compound  symmetry  case  theory  result
Ga1 In1 N4 Sc2  P2/m  -  DFT-r2SCAN  calculated smallest direct gap 2.247 eV
Rb3YI6  R-3  -  DFT-HSE06  calculated smallest direct gap 4.636 eV; shear modulus (Hill average) 3.35 GPa; Young's modulus (Hill average) 8.92 GPa; elastic constant C11 15.04 GPa; elastic constant C12 8.07 GPa; elastic constant C13 6.21 GPa
Br6 Na2 Sn1 Sr1  R3  -  TPSSh  calculated smallest direct gap 4.217 eV
RbLiSe  P4/nmm  on the lattice of KLiSe  HSE06@PBE  calculated smallest direct gap 3.830 eV